Simulation summary

Compound  System  Functional  Remark  Result
the aqueous cleavage of the Ta-O bond of TaO(OH)2-OTaO(OH)2 (a cluster model of Ta2O5) by H3PO4  1 further explicit water, etchant at 1 mol/L, a path on which the metal first binds the new group  LC-ωPBE-D3(BJ)/SMD//B3LYP-D4  this method missed its lab check; the change with temperature is unreliable; the metal has fewer neighbors than in many solids, so may react far more easily than its film; the metal may hold too few waters; ωB97M-V's barriers on metals are below measured ones; forms with a further bridge, which can be much lower, were left out  log10 of the Eyring rate per bond in s⁻¹ (80 °C, 1 mol/L of etchant) 3.1; log10 of the Eyring rate per bond in s⁻¹ (160 °C, 1 mol/L of etchant) 4.9
a-Ta$_{36}$Ti$_{54}$N$_{10}$  melt-quenched  r2SCAN on PBEsol geometries  a learned potential made the glass  density of states at the Fermi level 0.96 states/(eV atom)
α-cristobalite SiO2(101) with 4.9 single silanols per nm²  band of the O-H stretch of hydrogen-bonded OH bonded to Si (the higher in wavenumber of 2 such; one mode per cell) at the reacting site after the step O-H* + SiMe3(NC4H8) → O-SiMe2(NC4H8)* + CH4, 1.6 nm² cell  r2SCAN+rVV10  such values missed their lab check in r2SCAN+rVV10; the product may have lower forms  harmonic wavenumber 3550 cm-1; harmonic wavenumber with D in place of H 2588 cm-1
substitutional P on the W site in freestanding 2H-WSe$_2$ monolayer  -  rev-vdW-DF2  a lower bound, as the guest's own compounds aren't counted; not checked against measurements  formation energy when neutral (W-rich, with P from black P) 4.03 eV; formation energy when neutral (Se-rich, with P from black P) 2.55 eV